First-principles data

Rh3Si (space group I4/mcm, no. 140) | DFT (PBEsol) | DOS within ~0.2 eV of EF: 0.828 states/eV per atom | Hill-averaged shear modulus GH: 102.1 GPa | E_Hill: 271.8 GPa | elastic stiffness coefficient c11: 407.2 GPa | elastic stiffness coefficient c12: 177.6 GPa | elastic stiffness coefficient c13: 202.4 GPa
Ta2Al (space group I4/mcm, no. 140), (101) surface plane, 17.8 Å slab | HSE06 hybrid DFT | DOS within ~0.2 eV of EF: 0.490 states/eV per atom